{"formula": "FeCo5", "sg": "No. 123", "xc": "r²SCAN", "bulk modulus [GPa]": 205}
{"formula": "SrMg9In3", "sg": "No. 12", "xc": "r²SCAN", "bulk modulus [GPa]": 40}
{"formula": "Ba4LaO5", "sg": "I4", "xc": "r²SCAN", "bulk modulus [GPa]": 75}
{"formula": "Ta3Nb5", "sg": "No. 123", "xc": "r²SCAN", "bulk modulus [GPa]": 184}
{"formula": "Hf2TcIn", "sg": "No. 225", "xc": "r2SCAN+rVV10", "bulk modulus [GPa]": 158}
{"formula": "Zr3As2", "sg": "Pnma", "xc": "r²SCAN", "bulk modulus [GPa]": 133}
{"formula": "BiNiO4", "sg": "I41md", "xc": "r2SCAN+U", "bulk modulus [GPa]": 146}
{"formula": "Nb4NiSi", "sg": "No. 124", "xc": "r2SCAN+rVV10", "bulk modulus [GPa]": 204}
{"formula": "Zr3AlC", "sg": "No. 221", "xc": "r2SCAN+rVV10", "bulk modulus [GPa]": 144}
{"formula": "α-Ga4GeO8", "xc": "r2SCAN+rVV10", "bulk modulus [GPa]": 177}
{"formula": "FeNi4", "sg": "No. 87", "xc": "r²SCAN", "bulk modulus [GPa]": 210}
{"formula": "Cd2SnSiP4", "sg": "I-4", "xc": "r2SCAN+rVV10", "bulk modulus [GPa]": 76}